Computed values

With HISS, we obtain for the (110) Co2NiCu2 surface (space group I4mm) (5.2 Å film) (remark: doubtful: the cells may be in different spin or electronic states, so their differences needn't come from the stated change) a density of states N(E) averaged over approximately EF ± 0.2 eV of 0.210 states/eV per atom, a spin polarization P close to the Fermi level of 9.36 % and a maximum spin magnetic moment on a single atom of 2.291 μB.
With PBEsol, we obtain for hafnium incorporated on the uranium sublattice (HfU) in L12 UTl3 (1 in 8) a density of states N(E) averaged over approximately EF ± 0.4 eV of 1.563 states/eV per atom, a spin polarization P close to the Fermi level of 6.15 %, a net spin magnetization integrated over the cell of 3.458 μB and a maximum spin magnetic moment on a single atom of 2.574 μB.
Calculations on the (100) Mg3PdCu surface (space group Cmcm) (8.9 Å film) with PBEsol yield a γ_surf of 1.1 J/m2.
Calculations on NdCo2P2 (space group I4/mmm) with HSE06 yield a calculated energy band gap of 0.0 eV.
With r2SCAN, we obtain for antimony incorporated on the tellurium sublattice (SbTe) (site 5 of 5) in Be3Zn3SeTe5 (space group P3m1) (1 in 15) a lattice constant a of 4.081 Å, a lattice parameter c of 20.42 Å, an average of the 4 shortest interatomic distances from the doping site of 2.551 Å and a relative change in mean atomic volume of -0.419 %.
Calculations on Sc10BC (space group C2/m) with PET-MAD-S 1.6 (machine-learned potential) yield a GH of 27.55 GPa, a Young's modulus E in the Hill approximation of 70.95 GPa, a highest Γ-point phonon frequency of the simulation cell of 511.6 cm^-1, a Poisson's ratio (Voigt–Reuss–Hill average) of 0.288, a longitudinal acoustic velocity (polycrystalline average) of 5.584 km s⁻¹ and a polycrystalline transverse sound velocity of 3.049 km s⁻¹.
With HISS, we obtain for the (10-10) NbCoP surface (space group P-62m) (5.2 Å film) a work function φ of 3.8 eV.
Calculations on neutral antisite aluminum on the silicon sublattice (AlSi) (4-fold site) in Y2Ni4AlSi3 (space group P-4m2) (30-atom cell) with HSE06 yield a density of states N(E) averaged over approximately EF ± 0.4 eV of 0.471 states/eV per atom.